Simulation summary

crystal; system; functional; remark; Gibbs energy of the transition state relative to the separated reactants (Ge-O forms, H-O forms, Ge-H breaks, O-O breaks and H transfer, 25 °C) [kJ/mol]
Ge–H oxidation reaction between the germanium model cluster GeH(GeH3)2-H and H2O2 in water; 6 extra explicit waters, c(etchant) = 1 mol/L, oxidation in one step; ωB97M-V/SMD//B3LYP-D4; "this method missed its lab check; probably too high, as this functional overestimates saddles with a long O-O bond"; 159.7